Calculated properties

* Zn3Ca2 [No. 127], (100) surface plane, 10.6 Å film: r2SCAN (remark: doubtful) mean density of states in a window of roughly ±0.2 eV centred on E_F 0.608 states/eV per atom
* Al2Cu2Ag [No. 127]: r2SCAN+rVV10+SOC mean density of states in a window of roughly ±0.2 eV centred on E_F 0.242 states/eV per atom